Calculations on Si5C3 (I-42m, No. 121) (under uniaxial strain of +3% in the [001] direction) with HSE06 yield a theoretical min. direct gap of 1.024 eV.
Calculations on CaSc2SnO6 (R3, No. 146) with HSE06 yield a theoretical min. direct gap of 5.385 eV.